We ran hybrid DFT (HSE06) on neutral antisite iridium on the aluminum sublattice (site 2 of 2) in ordered IrGa₀.₂Al₀.₈ (space group P4/mmm) (supercell size: 40 atoms, reference: pure elements) (remark: doubtful: it includes the strain energy of another functional's geometry) and found that its defect formation enthalpy ΔHf is 4.1 eV.

We ran hybrid DFT (HSE06) on a neutral O interstitial in Au7In6Sb2 (space group P-3m1) (45-atom cell, from the pure elements) (remark: doubtful: it includes the strain energy of another functional's geometry) and found that its defect formation enthalpy ΔHf is -1.1 eV.

When neutral antisite zirconium on the antimony sublattice in ZrPd₉Sb₂ (zirconium palladium antimonide) (space group P4/mmm) (supercell size: 24 atoms, reference: pure elements) is calculated with DFT (PBEsol), the defect formation enthalpy ΔHf is -1.8 eV.

We ran MACE-MPA-0 (machine-learned potential) on a neutral potassium monovacancy (site 1 of 2) in K₃ZrTa₂O₉ (potassium zirconium tantalum oxide) (space group P-3m1) (supercell size: 45 atoms, reference: pure elements) and found that its defect formation enthalpy ΔHf is 4.7 eV.

When a neutral zinc monovacancy (site 1 of 3) in intermetallic Au₄Zn₃In (space group P4/mmm) (supercell size: 32 atoms, reference: pure elements) is calculated with MS-B86bl (remark: doubtful: it includes the strain energy of another functional's geometry), the defect formation enthalpy ΔHf is 0.5 eV.

We ran PET-OMAD-S (machine-learned potential) on a neutral nitrogen interstitial defect in intermetallic PdCuIn₄ (space group I422) (supercell size: 24 atoms, reference: pure elements) and found that its defect formation enthalpy ΔHf is 1.1 eV.

When a neutral chlorine monovacancy in Tl₃SCl (space group C2/m) (supercell size: 30 atoms, reference: pure elements) is calculated with r2SCAN+SOC (remark: doubtful: it includes the strain energy of another functional's geometry), the defect formation enthalpy ΔHf is 2.7 eV.

We ran hybrid DFT (HSE06) on neutral antisite selenium on the sulfur sublattice (next to 1 Mg and 3 Zn) in MgZn₃S₂Se₂ (space group R3m) (supercell size: 32 atoms, reference: pure elements) (remark: doubtful: it includes the strain energy of another functional's geometry) and found that its defect formation enthalpy ΔHf is 0.2 eV.

We ran DFT (r2SCAN) on a neutral boron interstitial defect in intermetallic Y₂TaPd₉ (space group P4/mmm) (supercell size: 24 atoms, reference: pure elements) and found that its defect formation enthalpy ΔHf is 0.4 eV.

When a neutral hydrogen interstitial defect in Cd₃Hg₃Se₂Te₄ (space group P1) (supercell size: 24 atoms, reference: pure elements) is calculated with hybrid DFT (HSE06) (remark: doubtful: it includes the strain energy of another functional's geometry), the defect formation enthalpy ΔHf is 1.2 eV.

When a neutral indium self-interstitial in intermetallic Ag₉In₂Ga (space group P4/mmm) (supercell size: 24 atoms, reference: pure elements) is calculated with DFT (r2SCAN) (remark: doubtful), the defect formation enthalpy ΔHf is 3.2 eV.

When a neutral platinum monovacancy in intermetallic Pt₂Pd₅Al (space group Pbam) (supercell size: 32 atoms, reference: pure elements) is calculated with SCAN+rVV10 (remark: doubtful: it includes the strain energy of another functional's geometry), the defect formation enthalpy ΔHf is 1.7 eV.